Computed values

1. surface reaction BH3* → BH2* + H* over Mo(110) in the presence of 2.3 adsorbed acac groups per nm², 1.75 nm² cell, acac: acetylacetonate: rev-vdW-DF2 (remark: this method missed its lab check on clean surfaces' barriers; the layer has a lower arrangement that the search missed; the barrier may be too high, as the path starts above the reactants' lowest state) activation barrier from the adsorbed reactant 0.47 eV
2. amorphous In-Ga-Zn oxide (In:Ga:Zn = 2:1:2), O atom (bonded to 2 In and 2 Zn; 3.15 Å from the defect) at an O vacancy with one H 2.1 Å away (charge -1; as H on metal; the missing O was bonded to 3 In and 1 Zn; the metals nearest to the vacant site are Zn at 1.7 Å, In at 1.7 Å, In at 2.1 Å, In at 2.6 Å and Zn at 3.6 Å): r2SCAN meta-GGA (remark: such values missed their lab check; a learned potential made the glass; it may ionize in a larger cell; metals trap two of the electrons, and in HSE06 such forms are almost never as stable as charge +1) quadrupole coupling C_Q of ¹⁷O -2.16 MHz, field-gradient asymmetry η 0.83
3. HfZrO4 (Pc), Si on Hf's site next to interstitial O, polar orthorhombic phase, Hf and Zr in alternate (001) planes, charge +2, at a 4-fold site of O, C1 symmetry, atom: the defect's Si, with 4 O as neighbours: r2SCAN meta-GGA single-atom (Einstein) wavenumber (stiffest axis, with all other atoms held) 671 cm-1, single-atom (Einstein) wavenumber (middle axis, with all other atoms held) 600 cm-1, single-atom (Einstein) wavenumber (softest axis, with all other atoms held) 514 cm-1
4. a-GaZnO (Ga:Zn = 1:2), Zn atom (with a share of the trapped electrons; neighbours O at 1.86 and 1.99 Å; nearest metal Ga at 2.37 Å; 1.39 Å from the defect) at an O vacancy (charge 0; the missing O was bonded to 1 Ga and 3 Zn; nearest metals Zn at 1.4 Å, Ga at 1.7 Å, Zn at 2.5 Å, Zn at 2.7 Å and Zn at 2.8 Å): HSE06 on r²SCAN geometries (remark: such values missed their lab check; a learned potential made the glass) quadrupole coupling C_Q of ⁶⁷Zn 49.8 MHz, field-gradient asymmetry η 0.68
5. interstitial oxygen near the interface between amorphous HfO2 and the underlying amorphous InGaZnO4, a-HfO2 side, 3.9 Å from interface 1, nearest neighbors 3 Hf and 1 O (q = +2), 3 Hf (q = -2): HSE06 hybrid DFT (remark: one site in one model; a metastable level; the glass itself may hold the carrier; includes a wider rearrangement of the stack; the defect moves or rebonds away from this site; not converged with the cell's size; this method missed its lab check) transition level above valence band of amorphous InGaZnO4 (-1/-2) 0.96 eV, transition level below conduction band of amorphous InGaZnO4 (-1/-2) 1.66 eV, transition level above valence band of amorphous HfO2 (-1/-2) 0.59 eV, transition level below conduction band of amorphous HfO2 (-1/-2) 4.96 eV
6. substitutional Pd at the Co site 3.8 Å below the Si-terminated CoSi2(111) surface: rev-vdW-DF2 (remark: this method missed its lab check on pure metals; the thin clean slab is slightly more stable with its upper planes slid) substitution energy (Pd taken from solid Pd, Co returned to ferromagnetic solid Co) 0.68 eV
7. saddle point for the gas-phase Nb(CH3)3Cl2 + HI → Nb(CH3)3ClI + HCl protonolysis reaction, via the spin-singlet route: ωB97X-D3(BJ) Nb-Cl distance (breaking bond) 2.56 Å, Nb-Cl Mayer bond order (breaking bond) 0.68, H-I distance (breaking bond) 1.83 Å, H-I Mayer bond order (breaking bond) 0.53, Nb-I distance (forming bond) 2.98 Å, Nb-I Mayer bond order (forming bond) 0.61
8. bare monoclinic HfO2(-111), surface Hf atom (bonded to 6 O, and to Cl of the adsorbate; 1.1 Å below the adsorbate-free surface's top heavy atom; one of 2 alike) beside intact adsorbed AlCl3, coverage 0.76 per nm²: PBEsol ΔSCF on r²SCAN+rVV10 geometries (remark: its lab check passed, but had no case like this; its calibration, in a metal, may not carry over; less sure for a transition metal in a compound) core-level Hf 4f7/2 binding energy (from the vacuum level of the adsorbate-free surface, calibrated to one measured line) 21.42 eV
9. SiCl(CH3)3 + SiF2 → CH3Si(CH3)2SiClF2 (insertion, gas phase): ωB97X-D3(BJ) reaction entropy at 298 K and 1 bar -158.1 J/(mol K), zero-point contribution to the reaction enthalpy 7.1 kJ/mol
10. bixbyite (Ia-3) In2O3 with a hydroxylated (111) face carrying bridging OH at an areal density of 3.4 nm⁻², C atom (in C6H18N3Ti; bonded to 3 H and N; one of 6 alike) of the adsorbed product of the step O-H* + Ti(NMe2)4 → O-Ti(NMe2)3* + HNMe2, adsorption density 0.56 nm⁻²: r²SCAN+rVV10 (remark: the product may have lower forms) shortest bond length C-H 1.09 Å, longest bond length C-H 1.10 Å, bond length C-N 1.47 Å, height above the adsorbate-free surface's top heavy atom 1.7 Å
11. GaAlAs2 (P-4m2) with Cd on 6.25% of the Ga sites (6.8×10²⁰ cm⁻³), ordered alloy, periodic array of neutral dopants, at the undoped r2SCAN lattice: r2SCAN meta-GGA (remark: not checked against measurements) mean linear lattice strain if the cell were freed 0.209 %, lattice strain along c if the cell were freed 0.249 %, lattice strain perpendicular to c if the cell were freed 0.189 %, linear lattice strain per dopant density 3.06 Å³, calculated change in the band gap from the dopants' lattice strain alone -0.021 eV
12. initially bare GaAs(110), after adsorbing 0.7 HBr per nm², reaction HBr(g) → HBr(surface, split or whole), 1.35 nm² cell: HSE06//r²SCAN+rVV10 (remark: r2SCAN+rVV10 missed its lab check on metals) mean reaction energy (from zero up to this coverage) -1.19 eV
13. interfacial diffusion of O at the Cu(111)/α-Al2O3(0001) coincidence interface with Al termination, 13:4 coincidence cell, rotation angle 13.9°, Al2O3 strained by -4.2% and -4.2%: RPBE (remark: the same calculation in r2SCAN missed its lab check; an idealized interface; the cell's two interfaces act on each other across the thin layer) migration barrier of the interstitial O (along [-101]) 1.91 eV, migration barrier of the interstitial O (along [1-21]) 1.91 eV
14. BP (F-43m), Ge on P's site at the P core of the 30° Shockley partial, Burgers vector 1/6⟨112⟩, line along ⟨110⟩, glide plane (111), core structure: glide set, with its core atoms paired along the line, one defect per 12.8 Å of line: dielectric-dependent r²SCAN hybrid on r²SCAN geometries (remark: the same calculation in r2SCAN missed its lab check in Si; includes the potential of a charged line, which depends on the cell) binding energy to the dislocation (positive if they attract, charge -1) 0.95 eV
15. bare (0001)-oriented β-Si3N4 surface, band of the C-H stretch of CH3 bonded to N (the lower in wavenumber of 2 such; one mode per cell) at the reacting site after the step SiMe3(NMe2) → SiMe3* + NMe2*, slab model with a cell area of 1.5 nm²: rev-vdW-DF2 (remark: such values missed their lab check in r2SCAN+rVV10; the product may have lower forms) harmonic wavenumber 2868 cm-1
16. HfSiO4 (I4_1/amd), Fe substitutional on Hf, spin-polarized, total moment 7 μB at charge state +1 and 6 μB at charge state 0, not the lowest-energy structure but a metastable one at charge state +1: HSE06 hybrid DFT (remark: the spin is unsure) mass-weighted displacement ΔQ between the charge states (+1/0) 2.84 amu^½ Å, largest displacement of an atom between the charge states (+1/0) 0.18 Å